Calculated properties

With r²SCAN+rVV10, we obtain for a single Cu adatom on the Ru_0.75Co_0.25 top layer of Ru(0001) (remark: this method missed its lab check on metal adatoms; the added element's arrangement is assumed) an adsorption energy relative to the free atom (negative = bound) of -3.570 eV.
With r²SCAN molecular dynamics, we obtain for the recoil ejection of H from the surface of non-crystalline SiO2 having 1.4 free OH groups per nm² of surface (kick along the outward normal to the H atom, which has 1 H-O bond to the surface and is outermost, 1.45 nm² cell at 0 K, one trajectory after a recoil of 7.391 eV) (remark: a learned potential made the glass) a maximum force opposing ejection of the H atom of 5.24 eV/Å, an upward displacement of the H atom at maximum force of 1.06 Å, an ejection angle from the surface normal as the H clears the surface of 66 °, a kinetic energy of H parallel to the surface at the moment of escape of 1.50 eV, an instantaneous kinetic energy of the substrate atoms as the H breaks clear of 0.14 eV and a Δr_max of the slab atoms as the ejected H comes clear of 0.20 Å.
With a collision-limit estimate on ωB97M-V//PBE0-D3(BJ), we obtain for the gas-phase reaction Zn(OH) → Zn + OH (remark: not checked against measurements) a log10 of the upper limit to the high-pressure-limit rate constant (s⁻¹) at 200 °C of -4.4, a log10 of the upper limit to the high-pressure-limit rate constant (s⁻¹) at 300 °C of -1.1 and a log10 of the upper limit to the high-pressure-limit rate constant (s⁻¹) at 400 °C of 1.3.
Calculations on the gas-phase dissociation C2F2 → C2F + F (parent molecule: difluoroacetylene) with B2GP-PLYP-D3(BJ)//ωB97X-D3(BJ) (remark: not checked against measurements) yield a bond dissociation energy (BDE) at 0 K of 5.39 eV.
With rev-vdW-DF2, we obtain for Si2Cl6 adsorbed on Si-terminated PtSi(011) (axes b < a < c) a length of the Cl–Si bond in the adsorbed state of 2.05 Å and an intra-adsorbate Si–Si bond length of 2.35 Å.
With r2SCAN, we obtain for one added water molecule (whole or as two hydroxyls) in amorphous In-Ga-Zn oxide (In:Ga:Zn = 2:1:2) (at a site beside a void where it rests at charge 0 as two hydroxyls, with O bonded to Zn at 1.90 Å, In at 2.18 Å, and O bonded to Zn at 2.06 Å, Zn at 2.16 Å, Zn at 2.22 Å, Fermi level at the conduction band minimum, against water vapour) (remark: a learned potential made the glass; not checked against measurements, and a related check on crystals missed; without dispersion; one site in one model; includes a lasting rearrangement of the glass) a formation energy at charge 0 of -0.81 eV.
With DD-PBE0 on HSE06 geometries, we obtain for interstitial H in Si2N2O (Cmc21) (charge 0, spin 1/2, about Cs symmetry, nucleus: Si with 1 O at 1.62 Å and 3 N at 1.72 to 1.73 Å, 2.87 Å from the atom with the most spin, mean of 2 alike) (remark: this charge is never the stable one) a Voronoi atomic spin population ρ of -0.001 electrons.
With DD-r²SCAN, we obtain for the Au(Ge) defect in diamond-cubic Ge (net spin 1 μB at charge 0 and 0 μB at charge -1) (remark: the spin is unsure) a total mass-weighted distortion ΔQ (0/-1) of 1.86 amu^½ Å and a max. atomic displacement, 0/-1 of 0.07 Å.
With r2SCAN, we obtain for an O atom (bonded to 3 Ga; 2.78 Å from the defect) at interstitial H (charge +1; as a hydroxyl; nearest metals Ga at 2.4 Å, Zn at 2.8 Å, In at 2.8 Å, In at 3.4 Å and In at 3.5 Å) in amorphous 2:3:1 indium-gallium-zinc oxide (remark: such values missed their lab check; a learned potential made the glass) a C_Q (e²qQ/h) of ¹⁷O of 5.45 MHz and an electric-field-gradient (EFG) asymmetry η of 0.12.
Calculations on B on Be's site next to interstitial H in wurtzite BeO (P63mc) (charge -2, C1 symmetry, local vibrational mode: the 3rd highest of 3, a bend or wag of H across its bond to B) with r2SCAN yield a harmonic frequency of 1161 cm^-1 and a harmonic local-mode frequency with boron-10 substituted for the defect's boron-11 atom of 1164 cm^-1.
With r2SCAN, we obtain for an O atom (bonded to 1 In and 3 Zn; 3.91 Å from the defect) at interstitial H (charge +1; as a hydroxyl; nearest metals Zn at 2.5 Å, Ga at 2.5 Å, In at 2.6 Å, Ga at 2.7 Å and In at 2.8 Å) in amorphous 2:1:1 indium-gallium-zinc oxide (remark: not checked against measurements; a learned potential made the glass; without the cell's charged background, about 0.2 eV higher per unit of positive charge; with the core hole its sign may differ) an initial-state oxygen 1s core-electron binding energy minus its mean value in the film without defects of 0.62 eV and an O 1s BE shift (initial state only, same atom, defective minus pristine) of 0.12 eV.
Calculations on an O atom (bonded to 1 In and 3 Zn; 2.83 Å from the defect) at an O vacancy holding two H (charge +2; as one H on metal and a hydroxyl; the missing O was bonded to 3 In; nearest metals In at 2.0 Å, In at 2.1 Å, In at 2.3 Å, Zn at 3.1 Å and In at 3.2 Å) in amorphous InGaZnO4 with HSE06 on r²SCAN geometries (remark: such values missed their lab check; a learned potential made the glass) yield a C_Q (e²qQ/h) of ¹⁷O of -1.27 MHz.